{"compound": "Ti4TaCo5", "space_group": "P4/mmm", "method": "DFT-PBEsol", "net magnetization [Bohr magnetons per atom]": 0.18}
{"compound": "AgCu3LuMg", "space_group": "R3m, no. 160", "method": "PET-OMAD-S (machine-learned potential)", "remark": "without LO-TO splitting", "maximum zone-center phonon frequency (no LO-TO splitting) [cm-1]": 273}
{"compound": "Sn2AuCu2Ag", "space_group": "I4mm, no. 107", "system": "+5.4% shear strain between [110] and [001]", "method": "HISS+SOC", "calculated band gap E_g [eV]": 0.00}
{"compound": "Hg2Zn3MgS5Se", "space_group": "Cm, no. 8", "method": "r2SCAN-L", "calculated minimum direct band gap [eV]": 0.916}